Simulation summary

Within r²SCAN, zirconium(IV) sulfide (space group P21/c) is found to have a density of 4.151 g/cm³, a mean distance to the nearest neighbour of 2.547 Å, a lattice constant a of 6.163 Å, a lattice constant b of 6.409 Å, a lattice constant c of 6.386 Å and a β of the conventional cell of 99.74 °. Experimentally, ZrS2 (P-3m1) has a density of 3.82 g/cm³ (pycnometry).

SnGe (space group Cmc21) was studied in r²SCAN, where its density equals 5.667 g/cm³, its mean distance to the nearest neighbour equals 2.718 Å, its lattice constant a equals 3.212 Å, its lattice constant c equals 8.669 Å and its mean distance from the Sn site to its 4 nearest neighbours equals 2.792 Å.